compound  case  theory  remark  result
Si2H6* dissociation to 2 SiH3* on the Mo(110) surface covered with 2.9 (CH3)3CN per nm²  slab cell with a surface area of 1.75 nm²  optB88-vdW//rev-vdW-DF2  the same calculation in rev-vdW-DF2 missed its lab check on clean surfaces' barriers; it may split as it lands; the path may rise further; only an estimate, as no saddle converged  activation barrier from the adsorbed reactant 0.28 eV
reaction Ru(chd)(CO)3* → Ru(cyclo[CH2CHCHCHCHCH])(CO)3* + H* on Ru(0001) precovered with 10.1 H per nm²  1.59 nm² cell, chd: 1,3-cyclohexadiene  r2SCAN+rVV10//rev-vdW-DF2  the same calculation in rev-vdW-DF2 missed its lab check on clean surfaces' barriers; the search may have missed a lower arrangement of the layer  activation barrier from the adsorbed reactant 0.89 eV; energy of the transition state relative to the gas-phase reactant -2.84 eV; energy of the transition state less that on the clean surface, both relative to the gas 1.03 eV
Rh(CH3C(O)CHC(CH2)O)(C2H4)2* → Rh(C2H4)2* + CH3C(O)CHC(CH2)O* on Rh(111)  -  optB88-vdW//rev-vdW-DF2  the same calculation in rev-vdW-DF2 missed its lab check  activation barrier from the adsorbed reactant 0.36 eV
reaction MoCp2* → Mo(Cp)* + (Cp)* on Si-terminated tetragonal MoSi2(112)  -  r2SCAN+rVV10//rev-vdW-DF2  the same calculation in rev-vdW-DF2 missed its lab check; the saddle is mainly another motion than the bond's breaking  activation barrier from the adsorbed reactant 0.41 eV
the reaction CH3C(C)CH2* → CH3C(C)CH* + H* on Ni(111)  -  r2SCAN+rVV10//rev-vdW-DF2  the same calculation in rev-vdW-DF2 missed its lab check  activation barrier from the adsorbed reactant 0.57 eV
the reaction Co(CH2CHCH2)(CO)* → Co(CH2CHCH2)* + CO* on Al/Co-terminated CoAl(110)  -  optB88-vdW//rev-vdW-DF2  the same calculation in rev-vdW-DF2 missed its lab check; the program warned about an electronic state  activation barrier from the adsorbed reactant 0.30 eV
*CH2NHC → *CHNHC + *H over Ir(111)  -  optB88-vdW//rev-vdW-DF2  the same calculation in rev-vdW-DF2 missed its lab check  activation barrier from the adsorbed reactant 0.82 eV
the reaction SiN* → N* + Si* on Si-terminated C54-TiSi2(111)  -  RPBE//rev-vdW-DF2  -  activation barrier from the adsorbed reactant 0.53 eV
Mo(NH)Cl4(ad) → MoNCl4(ad) + H(ad) on β-Mo2N(001) (Mo/N-terminated)  -  optB88-vdW//rev-vdW-DF2  the same calculation in rev-vdW-DF2 missed its lab check; only an estimate, as no saddle converged; further bonds break past the saddle  activation barrier from the adsorbed reactant 1.65 eV
Al–CH3 bond cleavage in Al(Me-amd)(CH3)* to give Al(Me-amd)* and CH3* on the Al/Ni-terminated (110) surface of NiAl  Me-amd: N,N'-dimethylacetamidinate  optB88-vdW//rev-vdW-DF2  the same calculation in rev-vdW-DF2 missed its lab check  activation barrier from the adsorbed reactant 0.91 eV
reaction Me-amd* → CH3CNCH3* + CH3N* on Ni/Si-terminated NiSi(111)  Me-amd: N,N'-dimethylacetamidinate  r2SCAN+rVV10//rev-vdW-DF2  the same calculation in rev-vdW-DF2 missed its lab check  activation barrier from the adsorbed reactant 0.49 eV